* Zn2SnO4(100) [spinel (110)]/SiC(110) [F-43m] heterojunction: r²SCAN+rVV10 with HSE06 band edges valence offset (film less substrate) -0.266 eV, conduction offset (film less substrate) 0.326 eV
* P4/nmm LaOBr(001) on Fm-3m NaBr(100): r²SCAN+rVV10 work of separation 0.369 J/m², shortest distance across 2.87 Å, interface dipole 0.367 eV
* Tl5Cd8Te5F11 [P-4m2]: an estimate of the branch point (r²SCAN+rVV10) height of the branch point above the valence-band top 0.51 eV
* interface between Zr and InP(001): r²SCAN with HSE06 band edges (remark: this method failed a lab check: a barrier's change between two contacts on one III–V crystal; this method failed a lab check: a barrier's change between two nitrides or other such compounds on Si or Ge) electron barrier 0.317 eV, hole barrier 1.02 eV
* Li4Zn3Si2O8(O2) [C222_1, No. 20]: r²SCAN energy of formation -2.16 eV per atom
* NiGe(001) on top of rhombohedral Ga2O3(01-12): r²SCAN+rVV10 with HSE06 band edges (remark: this method failed a lab check: a barrier's change between two metals on one substrate) electron barrier 1.24 eV, hole barrier 3.40 eV
* NaBr(100)/ZnSnAs2(100) heterojunction: r²SCAN+rVV10 with HSE06 band edges valence offset (film less substrate) -3.03 eV, conduction offset (film less substrate) 1.66 eV
* Fm-3m BaS(100) on Cmce Ba5Sb4(100), fit 2: r²SCAN+rVV10 with HSE06 band edges valence offset (film less substrate) -1.91 eV, conduction offset (film less substrate) 0.438 eV
* Nd2O3(0001)/Sr3GaN3(0001): r²SCAN+rVV10 work of separation 1.16 J/m², shortest distance across 2.15 Å, interface dipole 1.24 eV
* amorphous Y0.8Hf0.2O0.97N0.42 in contact with 4H-SiC: r²SCAN with hybrid band edges (remark: a learned potential made the glass; this method failed a lab check: barrier for electrons) electron barrier -0.0200 eV
* D03 Fe3Ga: r²SCAN net moment 1.92 μB per atom
* CaS(100)/K2MgH4(001): r²SCAN+rVV10 work of separation 0.630 J/m², shortest distance across 2.76 Å, interface dipole 1.52 eV
* interface between NiSi and InAlAs2(110): r²SCAN with HSE06 band edges (remark: this method failed a lab check: a barrier's change between two contacts on one III–V crystal; this method failed a lab check: a barrier's change between two nitrides or other such compounds on Si or Ge) electron barrier 0.377 eV, hole barrier 0.983 eV
* MgIn2SnN4 [Pmn2_1, No. 31]: r²SCAN bulk modulus 136 GPa
* Sc5Si3(0001)/AlN(10-10): r²SCAN+rVV10 (remark: this method failed a lab check: work of separation) work of separation 2.24 J/m²
* HfTi2Ta3 [P3m1]: r²SCAN bulk modulus 125 GPa
* CoLa on amorphous HfO2: r²SCAN (remark: a learned potential made the glass) work function of the parted electrode 2.72 eV, unrelaxed work of separation 2.56 J/m²
* SiC(110) [F-43m]/CuCl(110) heterojunction: r²SCAN+rVV10 with HSE06 band edges valence offset (film less substrate) -0.800 eV, conduction offset (film less substrate) -0.940 eV
* 2D heterostructure WSe2/WSi2N4: r²SCAN+rVV10 with HSE06 band edges electron barrier from the lower sheet into the upper -0.528 eV
* Th(111) on top of CaTa4O11(11-20): r²SCAN+rVV10 with HSE06 band edges (remark: this method failed a lab check: a barrier's change between two metals on one substrate) electron barrier 0.543 eV, hole barrier 4.41 eV
* ZnTe(110)/LaYO3(001) heterojunction: r²SCAN+rVV10 with HSE06 band edges valence offset (film less substrate) 1.98 eV, conduction offset (film less substrate) -2.34 eV
* GaAs(111)B/rhombohedral InSe(0001): r²SCAN+rVV10 work of separation 0.342 J/m², shortest distance across 2.53 Å, interface dipole 0.555 eV
* K0.5Na0.5Ta0.5Sb0.5O3/PbTiO3 heterojunction (substrate: NdScO3(001)): a dielectric-dependent hybrid + SOC (remark: this method failed a lab check: barrier for electrons) electron barrier from the first layer into the second -1.03 eV
* NbSe2(0001)/Ta2C(0001), coincidence cell 2: r²SCAN+rVV10 work of separation 2.56 J/m², shortest distance across 2.51 Å, contact potential 0.820 eV
* Hg3AlTe3Br3 [R3, No. 146]: r²SCAN+rVV10 energy of formation -0.61 eV per atom
* GaAs(111)B/La2O2S(0001) heterojunction: r²SCAN+rVV10 with HSE06 band edges valence offset (film less substrate) 1.68 eV, conduction offset (film less substrate) -1.10 eV
* Rh(001)/rutile-structured MgF2(101) stack: r²SCAN+rVV10 with HSE06 band edges electron barrier 3.68 eV
* SrLa5Al5MoO18 [P4mm, No. 99]: r²SCAN bulk modulus 203 GPa
* Li3Sb(110)/RbI(110), coincidence cell 2: r²SCAN+rVV10 work of separation 0.378 J/m², shortest distance across 2.67 Å, interface dipole 1.87 eV
* TeO3 [R-3c]: r²SCAN+rVV10 net moment 0.00 μB per atom
* hexagonal CdS(0001)A/Bi2Se3(0001) heterojunction: r²SCAN+rVV10 with HSE06 band edges valence offset (film less substrate) 0.172 eV, conduction offset (film less substrate) 2.14 eV
* Ho3Pt2Al4 [P-6, No. 174]: r²SCAN (remark: 4f moments left out) net moment 0.00 μB per atom